{"formula": "Pb4S2SeTe", "sg": "Pm", "xc": "rev-vdW-DF2", "average of the 3 shortest interatomic distances from the Pb site [Å]": 2.988}
{"formula": "SnPb3Se3Te", "sg": "Pm", "xc": "rev-vdW-DF2", "average of the 3 shortest interatomic distances from the Pb site [Å]": 3.084}